Sr-terminated SrZrO3 (101) covered by Cu (111)
functional: r2SCAN+rVV10
remark: this method failed a lab check: a work of adhesion's change between two substrates
W_sep: 0.98 J/m2
work of adhesion W_ad (at most 2γ_metal): 0.98 J/m2
θ_c: 118 degrees

Pnma LaCrO3(001) on R-3c LaAlO3(10-14)
functional: r2SCAN+rVV10
W_sep: 3.87 J/m2
shortest interatomic distance across the interface: 1.89 angstrom
potential step due to the interface dipole: -0.12 eV

NbPd3 (001)/Mo2B (001) stack
functional: r2SCAN+rVV10
W_sep: 5.35 J/m2
shortest interatomic distance across the interface: 2.06 angstrom
work function of the film minus that of the substrate: -0.26 eV

AuSn (0001)/BeS (110) stack
functional: r2SCAN+rVV10
remark: this method failed a lab check: work of separation
W_sep: 0.10 J/m2

BaMoO3 (110)/Ta2C (01-11) stack
functional: r2SCAN+rVV10
W_sep: 2.39 J/m2
shortest interatomic distance across the interface: 2.02 angstrom
work function of the film minus that of the substrate: -0.91 eV

Pd4S (100)/Ba3GeO (010) stack
functional: r2SCAN+rVV10
remark: this method failed a lab check: work of separation
W_sep: 1.95 J/m2

Ga2AsP (100) [zincblende (110)]/AgBr (100) stack
functional: r2SCAN+rVV10
W_sep: 0.76 J/m2
shortest interatomic distance across the interface: 2.37 angstrom
potential step due to the interface dipole: 0.37 eV

Sb (0001)/K2S (111) stack
functional: r2SCAN+rVV10
remark: this method failed a lab check: work of separation
W_sep: 0.22 J/m2

LaAsTe (001)/La2Zr2O7 (110) stack
functional: r2SCAN+rVV10
W_sep: 0.72 J/m2
shortest interatomic distance across the interface: 2.25 angstrom
potential step due to the interface dipole: 0.72 eV

MoSi2 (101)/Ba2ZnO3 (001) stack
functional: r2SCAN+rVV10
remark: this method failed a lab check: work of separation
W_sep: 1.41 J/m2

Ia-3 Lu2O3(100) on Fm-3m CaO(100)
functional: r2SCAN+rVV10
W_sep: 1.19 J/m2
shortest interatomic distance across the interface: 2.07 angstrom
potential step due to the interface dipole: 0.29 eV

P213 CoSi(110) on P42/mnm TaO2(100)
functional: r2SCAN+rVV10
W_sep: 1.19 J/m2
shortest interatomic distance across the interface: 1.72 angstrom
work function of the film minus that of the substrate: 0.52 eV